Calculated properties

According to r²SCAN ΔSCF on r²SCAN+rVV10 geometries, a C atom (in C6H15O3Ti; bonded to H, O and 2 C; one of 2 alike) of the adsorbed product of the step O-Ti(OiPr)3* + H2O → O-Ti(OH)(OiPr)2* + iPrOH (earlier: Ti(OiPr)4 binds at O-H and loses OiPr as iPrOH) on a-InGaZnO4 (6.9 OH/nm²) (surface coverage 0.86 nm⁻²) (remark: not checked against measurements; one small patch, and a learned potential made the glass; the surface is metastable, as it has a lower form; the product may have lower forms) has a core-level C 1s binding-energy shift (relative to C bonded to H, O and 2 C in gaseous Ti(OiPr)4) of -0.36 eV, an initial-state part of the C 1s shift (relative to C bonded to H, O and 2 C in gaseous Ti(OiPr)4) of 0.39 eV and a final-state (screening) part of the C 1s shift (relative to C bonded to H, O and 2 C in gaseous Ti(OiPr)4) of -0.75 eV.
At the PBEsol ΔSCF on r²SCAN geometries level, a hafnium–carbon defect pair (Hf_Al–C_Al) in sapphire (Al2O3) (charge +2, atom: C with 3 O at 1.30 Å, part of the defect) (remark: such values missed their lab check; less sure, as charge may have moved towards the hole) shows a core-level C 1s binding-energy shift (relative to C on Al's site at charge +1) of 0.32 eV.
At the r²SCAN ΔSCF on r²SCAN+rVV10 geometries level, a C atom (in C2H5; bonded to 3 H and C) of reacted ZnEt2 (split into C2H5Zn (on Ge and O) and C2H5 (on Si)) on Si0.5Ge0.5(100), with OH on each dimer's Si and H on its Ge, on alternate sides of the row (coverage 0.82 per nm²) (remark: not checked against measurements; one random arrangement of the alloy; other products may be lower) shows a core-level C 1s binding-energy shift (relative to C bonded to 3 H and C in gaseous ZnEt2) of -1.31 eV, an initial-state part of the C 1s shift (relative to C bonded to 3 H and C in gaseous ZnEt2) of 0.44 eV and a final-state (screening) part of the C 1s shift (relative to C bonded to 3 H and C in gaseous ZnEt2) of -1.75 eV.
At the HSE06 ΔSCF on r²SCAN+rVV10 geometries level, a C atom (bonded to 3 H and C; 2.3 Å above the adsorbate-free surface's top heavy atom) of intact adsorbed AlEt3 on bare m-ZrO2(-111) surface (surface coverage 0.75 nm⁻²) (remark: not checked against measurements) shows a core-level C 1s binding-energy shift (relative to C bonded to 3 H and C in gaseous AlEt3) of -1.13 eV.
At the r²SCAN ΔSCF on r²SCAN+rVV10 geometries level, a C atom (in CH3; bonded to 3 H, and to Si of the surface) of reacted Hf(MeCp)2Me(OMe) (split into C13H17ClHfO (with Cl from the slab, with no bond to the surface) and CH3 (on Si)) on Cl-terminated Si(100)-(2×1) (one Cl per dimer atom) (surface coverage 0.42 nm⁻²) (remark: not checked against measurements; other products may be lower) shows a core-level C 1s binding-energy shift (relative to C bonded to 3 H and Hf in gaseous Hf(MeCp)2Me(OMe)) of 0.79 eV, an initial-state part of the C 1s shift (relative to C bonded to 3 H and Hf in gaseous Hf(MeCp)2Me(OMe)) of 2.19 eV and a final-state (screening) part of the C 1s shift (relative to C bonded to 3 H and Hf in gaseous Hf(MeCp)2Me(OMe)) of -1.40 eV.
According to HSE06 ΔSCF on r²SCAN+rVV10 geometries, a C atom (in CHF2; bonded to H and 2 F, and to C of the surface) of reacted CF2 (turned into CHF2 (with H from the slab, on C)) on CH3-terminated α-cristobalite SiO2(101) (4.9 Si-CH3/nm²) (surface coverage 0.61 nm⁻²) (remark: not checked against measurements; other products may be lower) has a core-level C 1s binding-energy shift (relative to C bonded to 2 F in gaseous CF2) of -3.84 eV.
At the RPBE ΔSCF on r²SCAN+rVV10 geometries level, a C atom (in C6H18N3Zr; bonded to 3 H and N; one of 6 alike) of the adsorbed product of the step Zr(NMe2)4 → Zr(NMe2)3* + NMe2* on TiN(100) (clean surface) (surface coverage 0.86 nm⁻²) (remark: not checked against measurements; the program warned about the relaxation's electronic state; the product may have lower forms; the hole is probably overscreened in this small cell) shows a core-level C 1s binding-energy shift (relative to C bonded to 3 H and N in gaseous Zr(NMe2)4, a mean over 8 such atoms, after adding the adsorbate-free surface's work function) of -1.71 eV.
According to HSE06 ΔSCF on r²SCAN geometries, a fluorine–aluminum defect pair (F_C–Al_Si) in 4H-CSi (4H polytype, charge 0, on the C site with 4 Si at 1.89 Å and the Si site with 4 C at 1.89 to 1.90 Å, atom: C with 3 Si at 1.85 to 1.86 Å and 1 Al at 1.93 Å, 1.9 Å from the defect) (remark: such values missed their lab check) has a core-level C 1s binding-energy shift (relative to the same site in the perfect crystal) of -0.63 eV and a core-level C 1s binding-energy shift (relative to the mean over C's sites in the perfect crystal) of -0.60 eV.